First-principles data

- RhCo<sub>3</sub>C in #221: DFT-LDA density of states within about 0.2 eV of the Fermi level 1.621 states/eV per atom, spin polarisation near the Fermi level -29.98 %, largest spin moment on one atom 1.164 μB